{"compound": "unsupported 6-cation-layer Hf0.5Zr0.5O2 (011) slab cleaved from the monoclinic P21/c phase", "system": "Hf and Zr ordered on alternating planes, unpassivated", "method": "r2SCAN+rVV10", "remark": "not checked against measurements", "⟨d_bond⟩ in cation layer 1 from the surface (both faces averaged) [Å]": 2.069, "⟨d_bond⟩ in cation layer 2 from the surface (both faces averaged) [Å]": 2.129, "⟨d_bond⟩ in cation layer 3 from the surface (both faces averaged) [Å]": 2.134}
{"compound": "polar o-phase (Pca21) ZrO2 (110) film with 8 layers of metal ions and vacuum on both sides", "system": "clean slab at -3% equibiaxial strain, polar axis along [001]", "method": "r2SCAN+rVV10", "remark": "not checked against measurements; it may have no barrier to the lower form; only metastable", "mean nearest-neighbor cation–anion distance in cation layer 1 from the face with higher E_vac [Å]": 2.115, "mean nearest-neighbor cation–anion distance in cation layer 2 from the face with higher E_vac [Å]": 2.113, "mean nearest-neighbor cation–anion distance in cation layer 3 from the face with higher E_vac [Å]": 2.149, "mean nearest-neighbor cation–anion distance in cation layer 4 from the face with higher E_vac [Å]": 2.108, "mean nearest-neighbor cation–anion distance in cation layer 5 from the face with higher E_vac [Å]": 2.119, "mean nearest-neighbor cation–anion distance in cation layer 6 from the face with higher E_vac [Å]": 2.121}
{"compound": "(111) slab in vacuum with 3 cation layers cleaved from bulk cubic HfO2 (space group P-43m)", "system": "no adsorbates, symmetry imposed", "method": "r2SCAN+rVV10", "remark": "not checked against measurements; keeps its phase only while its symmetry is held", "mean nearest-neighbor cation–anion distance in cation layer 1 from the face with higher E_vac [Å]": 2.171, "mean nearest-neighbor cation–anion distance in cation layer 2 from the face with higher E_vac [Å]": 2.163, "mean nearest-neighbor cation–anion distance in cation layer 3 from the face with higher E_vac [Å]": 2.172}